Formula & Space group & Case & Method & Remark & Result \\
\hline
beta-Si3N4 & P63/m & vacancy of N next to a vacancy of Si, on the N site with 3 Si neighbours at a mean 1.73 Å, net spin 3 μB at charge +2 and 2 μB at charge +1 & DD-r2SCAN & the same atoms are lower as another defect; the spin is unsure; a real capture probably passes through an excited state; such barriers missed their lab check, and real ones can be far lower & Marcus barrier for valence-band hole capture by the +1 charge state 0.01 eV \\
monoclinic HfO2 & P21/c & S on O's site, on the O site with 3 Hf neighbours at a mean 2.08 Å, net spin 0 μB at charge +6 and 1 μB at charge +5, in a metastable form at charge +5 & r2SCAN & it has rearranged away from the named sites; the same atoms are lower as another defect; one charge is never the lowest (negative U); an unsure charge correction; the carrier changes its orbital on the way; such barriers missed their lab check, and real ones can be far lower & Marcus-theory energy barrier to electron capture, initial charge +6 0.05 eV \\
alpha-quartz silicon dioxide & P3221, no. 154 & point defect Fe_i, total spin moment of 3 μB in the +1 charge state and 4 μB in the 0 charge state, with a metastable structure in the +1 charge state & r2SCAN & the spin is unsure; one vibration describes it poorly; from an extrapolated curve; such barriers missed their lab check, and real ones can be far lower & Marcus-theory energy barrier to electron capture, initial charge +1 0.15 eV; Marcus barrier for valence-band hole capture by the 0 charge state 0.75 eV \\
4H-silicon carbide & - & As_Si-Va_C pair, hk configuration, Si(h) and C(k) sites, total magnetic moment 0 μ_B for q = +3 and 1 μ_B for q = +2 & r2SCAN & the pair isn't bound at some charges; such barriers missed their lab check, and real ones can be far lower & Marcus-theory energy barrier to electron capture, initial charge +3 1.79 eV; E_b,p (classical, CC diagram, q = +2 before capture) 0.01 eV; Marcus barrier for valence-band hole capture by the +2 charge state 0.01 eV \\
silicon & - & point defect Pt_Si, total magnetic moment 1 μB for q = +1 and 0 μB for q = 0 & r2SCAN & the spin is unsure; other motions may carry the capture; the carrier changes its orbital on the way; such barriers missed their lab check, and real ones can be far lower & Marcus-theory energy barrier to electron capture, initial charge +1 0.37 eV \\
gallium(III) nitride & - & point defect B_Ga, total magnetic moment 1 μB for q = +1 and 0 μB for q = 0 & r2SCAN & one charge would lose its carrier to a band; from an extrapolated curve; such barriers missed their lab check, and real ones can be far lower & Marcus-theory energy barrier to electron capture, initial charge +1 0.67 eV; E_b,p (classical, CC diagram, q = 0 before capture) 0.61 eV; Marcus barrier for valence-band hole capture by the 0 charge state 0.51 eV \\